[DFT-PBEsol] Na3Ba3As2Bi (10-10) (space group No. 189), film thickness 21.2 Å: conduction band minimum below the vacuum level = 1.81 eV
[DFT-PBEsol] Ag2AuVS4 (space group I-42m), (100) surface, 13.8 Å film: conduction band minimum below the vacuum level = 5.68 eV
[DFT (r2SCAN)] SrCu2Se2 (space group P-3m1), (10-11) surface, 9.5 Å film: conduction band minimum below the vacuum level = 2.50 eV
[rVV10] Pb2GeBr6 (space group No. 162), atomically thin sheet, 4L: conduction band minimum below the vacuum level = 4.55 eV
[HSE12s] KNaZnSe2 (001) (space group No. 15), film thickness 8.1 Å: conduction band minimum below the vacuum level = 2.40 eV
[DFT-PBEsol] Tl2MnCl2Br4 (space group I4/mmm), (101) surface, 5.7 Å film: conduction band minimum below the vacuum level = 5.52 eV
[hybrid DFT (HSE06)] Rb3AuI2 (100) (space group No. 139), film thickness 10.2 Å: conduction band minimum below the vacuum level = 1.68 eV
[BEEF-vdW] NaMg2InSe4 (100) (space group No. 121), film thickness 6.2 Å: conduction band minimum below the vacuum level = 4.29 eV